When L12 Pt$_3$Cd is calculated with r²SCAN, the electronic density of states near the Fermi level (within about 0.2 eV) is 0.952 states/eV per atom, the G$_{Hill}$ is 57.74 GPa, the E$_{VRH}$ is 158.7 GPa, the C11 is 260.4 GPa, the C12 is 185.8 GPa and the C44 is 77.37 GPa.